Simulation summary

At the HISS level, C_O with added H near the a-HfO2/a-In3GaZn2O8 interface (0.5 Å into the amorphous In3GaZn2O8 from interface 1) (remark: one site in one model; one charge is only metastable; the glass itself may hold the carrier; the passivant doesn't stay bonded at the defect; includes a wider rearrangement of the stack; the same calculation in HSE06 missed its lab check) shows a transition level above valence band of amorphous In3GaZn2O8 (+3/+2) of 3.83 eV.
At the TASK level, Al on In's site near the interface of amorphous Al2O3 on amorphous In3GaZn2O8 (2.3 Å into the amorphous In3GaZn2O8 from interface 1, at a site bonded to 5 O) (remark: one site in one model; one charge is only metastable; the glass itself may hold the carrier; the same calculation in HSE06 missed its lab check) shows a transition level above valence band of amorphous In3GaZn2O8 (+1/0) of -0.13 eV.